DFT results

When the reaction HCl* → Cl* + H* on Ru/Si-terminated CsCl-type RuSi(110) precovered with 3.1 Cl per nm² (0.97 nm² cell) is calculated with rev-vdW-DF2, the Cl-H distance in the transition state (breaking bond) is 1.47 Å, the magnitude of the transition state's imaginary frequency (rigid slab) is 293 cm-1, the net Bader charge on the adsorbate in the transition state is -0.14 e and the zero-point correction to the forward barrier is -0.10 eV. We ran rev-vdW-DF2 on the reaction HCl* + O* → OH* + Cl* on Al/Cu-terminated θ-CuAl2(101) and found that its Cl-H distance in the transition state (breaking bond) is 1.39 Å, its H-O distance in the transition state (forming bond) is 1.50 Å, its magnitude of the transition state's imaginary frequency (rigid slab) is 75 cm-1, its net Bader charge on the adsorbate in the transition state is -1.83 e and its zero-point correction to the forward barrier is 0.01 eV.